DFT results

CdHgSTe (R3m, no. 160), (11-20) surface plane, 8.7 Å slab
functional: DFT-HSE06
E_vac − E_CBM: 4.17 eV

Ga6S2Se3Te, two-dimensional (2D) nanosheet
functional: PW91
remark: doubtful
E_vac − E_CBM: 3.37 eV